According to MS0, BaPtP in P-6m2 has a N(E) within ~0.2 eV of EF of 0.550 states/eV per atom and an average Fermi velocity of 5.044 10⁵ m/s.
At the DFT-PBEsol level, Al3InSc2N6 in P-3m1 shows a formation energy from the elements of -1.3 eV per atom.